Mg2HgZnTe4 (P3m1); LDA; calculated largest eigenvalue gap in the neighborhood of the Fermi level: 0.433 eV; calculated E_LUMO − E_HOMO: 0.433 eV
CaAu₂O₄ (calcium gold oxide) (I4₁/a, no. 88), S_{O}, 1/16 substitution; r2SCAN; calculated largest eigenvalue gap in the neighborhood of the Fermi level: 1.788 eV; calculated E_LUMO − E_HOMO: 1.788 eV